Calculated properties

compound  space group  system  theory  remark  result
Ag3CuS2  I41/a  -  r²SCAN  -  maximum phonon frequency 381 cm-1; highest LO phonon frequency at Γ 380 cm-1; mean phonon frequency 135 cm-1; Debye temperature Θ_D based on the mean phonon frequency ⟨ω⟩ 260 K; maximum phonon gap 59 cm-1; vibrational zero-point energy 25.2 meV/atom
Sr₂Cu₂CoO₂S₂  I4/mmm  -  r²SCAN  -  root-mean-square displacement of Sr along one axis at 298 K 0.085 Å; root-mean-square displacement of Cu along one axis at 298 K 0.141 Å; root-mean-square displacement of Co along one axis at 298 K 0.081 Å; root-mean-square displacement of O along one axis at 298 K 0.092 Å; root-mean-square displacement of S along one axis at 298 K 0.095 Å
Ba2MgGa2P4  C2/m  electrons  r2SCAN + SOC  The undoped crystal's own electrons and holes change the coefficient by 10 μV/K or more up to 10¹⁸ per cm³ at 600 K and up to 10¹⁹ at 900 K, and the second set's often at heavier doping and lower temperature too. Those values hang on the gap, and on giving electrons and holes the same relaxation time. r2SCAN usually makes a gap too narrow. HSE06 gives these bands a gap of 0.91 eV  highest power factor normalised by the relaxation time at 300 K 19 ×10¹⁰ W/(m K² s); highest power factor normalised by the relaxation time at 600 K 35 ×10¹⁰ W/(m K² s); highest power factor normalised by the relaxation time at 900 K 44 ×10¹⁰ W/(m K² s)
Hg-1201  P4/mmm  -  r²SCAN  -  specific isochoric heat capacity c_v at T = 298 K 0.288 J g⁻¹ K⁻¹